Simulation summary

formula; functional; remark; activation barrier from reactants adsorbed at infinite separation [eV]
elementary step *AlCl + *H → *Al + *HCl over Rh(100); rev-vdW-DF2; "this method missed its lab check; freeing the products takes more than this barrier; only an estimate, as no saddle converged; a reactant or product has no intact minimum"; 1.81